{"formula": "KLaTe2", "sg": "R-3m, No. 166", "case": "K vacancy (V_K)", "xc": "r2SCAN+rVV10 with HSE06 band edges", "remark": "further charges may be stable", "unpaired electrons (charge 0)": 1, "unpaired electrons (charge -1)": 0.00}
{"formula": "magnesium selenite", "sg": "Pnma, No. 62", "case": "substitutional Cu impurity at the Mg site (Cu_Mg)", "xc": "r2SCAN with HSE06 band edges", "unpaired electrons (charge +1)": 2, "unpaired electrons (charge 0)": 1, "unpaired electrons (charge -1)": 0.00}
{"formula": "barium zincate", "sg": "P3121, No. 152", "case": "O vacancy (V_O)", "xc": "r2SCAN with HSE06 band edges", "remark": "further charges may be stable", "unpaired electrons (charge +2)": 0.00, "unpaired electrons (charge +1)": 1, "unpaired electrons (charge 0)": 0.00}
{"formula": "sulvanite-type copper tantalum sulfide", "case": "interstitial Cu (Cu_i)", "xc": "r2SCAN with HSE06 band edges", "remark": "further charges may be stable", "unpaired electrons (charge +1)": 0.00, "unpaired electrons (charge 0)": 1}